Simulation summary

Within DFT-r2SCAN, In$_{4}$Se$_{3}$ in Pmma is found to have a computed band gap E$_{g}$ of 0.00 eV. Measurements on In4Se3 (Pnnm) find a band gap of 0.65 eV (approximate). Within DFT-r2SCAN, LiAl3H in P4/nmm is found to have a magnetic moment of 0.00 Bohr magnetons per atom. Within DFT-r2SCAN, the BeSiO$_{3}$ (010) surface in Aem2 is found to have an ionization energy of 7.94 eV. the VCu$_{3}$O$_{4}$ (110) surface in I-42m was studied in r²SCAN+U (remark: perhaps lowered by a distortion), where its surface energy σ equals 0.56 J/m2.